{"formula": "Ni3B", "sg": "Cmcm", "xc": "r2SCAN", "formation enthalpy [eV per atom]": -0.21, "experiment": "Ni3B (orthorhombic, Pnma): formation enthalpy -88.9 kJ/mol (298 K)"}
{"formula": "BiIrS", "sg": "Pca21", "xc": "r2SCAN", "formation enthalpy [eV per atom]": -0.33}
{"formula": "C12H19Ga", "sg": "P-1", "xc": "r2SCAN+rVV10", "formation enthalpy [eV per atom]": -0.09}
{"formula": "MnPt9Sb2", "sg": "P4/mmm", "xc": "r2SCAN", "formation enthalpy [eV per atom]": -0.29}
{"formula": "MgZrSb2", "sg": "P-3m1", "xc": "r2SCAN+rVV10", "formation enthalpy [eV per atom]": -0.64}
{"formula": "Y6NpO12", "sg": "R-3", "xc": "r2SCAN+U", "formation enthalpy [eV per atom]": -3.83}
{"formula": "Ca2Fe(BO3)2", "sg": "C2/m", "xc": "r2SCAN+U", "formation enthalpy [eV per atom]": -2.81}
{"formula": "NdCoIn5", "sg": "P4/mmm", "xc": "r2SCAN", "formation enthalpy [eV per atom]": -0.34}